{"formula": "low-density a-InGaZnO4 model with ρ = 5.53 g·cm⁻³", "case": "O atom (bonded to 2 Ga and 1 Zn; 3.36 Å from the defect) at interstitial H (charge -1; as H on metal; nearest metals Ga at 1.7 Å, Ga at 2.0 Å, Zn at 2.9 Å, Ga at 2.9 Å and Ga at 3.4 Å)", "xc": "LAK on r²SCAN geometries", "remark": "such values missed their lab check; a learned potential made the glass; usually not the lowest form at this charge; includes a lasting rearrangement of the glass", "¹⁷O quadrupolar coupling constant C_Q [MHz]": 4.11}